RPA@r2SCAN run on In2SbSe [P4/mmm] finished: formation energy from the elements = -0.32 eV atom⁻¹
MACE-MPA-0 (machine-learned potential) run on PtPdIn [No. 12] finished: formation energy from the elements = -0.46 eV atom⁻¹